Calculated properties

According to r²SCAN, CaPd4In8 (I4/mmm) has an energy of formation of -0.49 eV per atom.

According to r²SCAN, Hf2N4Ti3 (P-3m1, No. 164) has an absorption of a small sphere in water (400 to 700 nm) of 25 μm²/μm³ and an absorption of a small sphere in water (700 to 1350 nm) of 6.2 μm²/μm³.

According to r²SCAN, AuAlO2 (R-3m) has a hole mass (in the ab plane) of 0.42 m_e and a hole mass (along c) of 1.6 m_e.

According to r2SCAN+rVV10, Cu2Te3 (C2/m) has a mean Bader charge (Cu) of 0.18 e and a mean Bader charge (Te) of -0.12 e.